DFT results

chlorine-passivated (2×1) reconstruction of the silicon (001) surface, outside the reaction site, reaction SiH2Cl2(g) → SiH2Cl* + Cl* (dissociative adsorption) at the two atoms of one dimer (bare Si and bare Si), 2.36 nm² cell by rev-vdW-DF2//r²SCAN+rVV10 (remark: r2SCAN+rVV10 missed its lab check on barriers) -> activation energy from the adsorbed state 0.17 eV, E_TS − E(separated reactants) -0.48 eV, reverse activation energy 1.62 eV, energetic span δE, max(E_j − E_i) with state j after state i 0.17 eV